Simulation summary

We ran r2SCAN on HSE06 geometries on the (Sc(Zr) + Nb(Zr)) complex in monoclinic zirconia [P21/c, #14] (charge +1, spin 1/2, about C1 symmetry, nucleus: O with 2 Zr at 2.18 to 2.26 Å and 1 Sc at 2.20 Å, with the most spin) (remark: a lower, rearranged state exists; in a test radical the isotropic part was over 25% off the all-electron value) and found that its ¹⁷O isotropic hyperfine coupling constant is -83.9 MHz and its ¹⁷O anisotropic HFCC A_aniso (A∥ = A_iso + 2A_aniso) is -108 MHz. When the (v(O) + Ti(Hf)) complex in polar orthorhombic hafnium oxide [Pca21, #29] (charge +1, spin 1/2, on the O site with 4 Hf at a mean 2.18 Å, about C1 symmetry, nucleus: O with 3 Hf at 2.03 to 2.13 Å, 2.99 Å from the atom with the most spin) is calculated with r2SCAN on HSE06 geometries (remark: the electron may be partly the host's own; in a test radical the isotropic part was over 25% off the all-electron value), the ¹⁷O isotropic hyperfine coupling constant is -3.52 MHz and the ¹⁷O anisotropic HFCC A_aniso (A∥ = A_iso + 2A_aniso) is -0.78 MHz.